Simulation summary

## (11-20) Sr2Cl2BrI surface in R3m, film thickness 7.2 Å
GGA-PBE results
theoretical min. direct gap: 3.661 eV

## Si5C3Ge2 in C2
r²SCAN results
theoretical min. direct gap: 0.801 eV

## MoSeS in P-3m1
HSE06@PBE results
theoretical min. direct gap: 2.201 eV

## (1 0 0) rutile MgF2 surface in P42/mnm, film thickness 9.3 Å
HSE06@PBE results
theoretical min. direct gap: 8.857 eV
measured: bulk MgF2 (P42/mnm): optical gap = 11.8 eV (single crystal)

## In2SeS in P3m1, sheet, 2 layers
GLLB-SC results
theoretical min. direct gap: 2.175 eV

## (1 1 0) RbK2Cl3 surface in I4/mmm, film thickness 12.7 Å
PBE+D3 results
theoretical min. direct gap: 4.973 eV

## (11-20) AlGaB2N4 surface in P3m1, film thickness 4.3 Å
GGA-PBEsol results
theoretical min. direct gap: 1.577 eV

## rhombohedral CsGeCl3 in R3m, (11-20) surface, 3.9 Å film
GGA-PBE results
theoretical min. direct gap: 3.524 eV